Simulation summary

| Crystal | Symmetry | Case | Theory | Remark | Density of states within about 0.4 eV of the Fermi level [states/eV per atom] |
|---|---|---|---|---|---|
| RuCo2Ni2Si10 | #139 | Sn substituting for Si (next to 2 Co, 2 Ni and 6 Si), doped with 5% tin | DFT (PBEsol) | doubtful: this method may have relaxed the cell to another structure than the given one | 0.319 |
| YPt2Zn | #123 | neutral Y vacancy, 32-atom simulation cell | DFT (r2SCAN) | - | 0.288 |
| NbWCr2 | P4/mmm | Hf substituting for W, 1 in 8 | DFT (PBEsol) | - | 0.715 |
| β-technetium trichloride | - | neutral Cl antisite on the Tc site, 32-atom simulation cell | rev-vdW-DF2 | - | 0.700 |